| Formula | Symmetry | Case | Theory | Average nearest-neighbor distance ⟨d_NN⟩ [Å] | Separation of the film's two opposite outermost atomic planes [Å] | Shortest interatomic distance [Å] |
|---|---|---|---|---|---|---|
| NbW₄Mo₅ (110) | P4/mmm, No. 123 | 8.9 Å film | r²SCAN | 2.660 | 6.766 | 2.627 |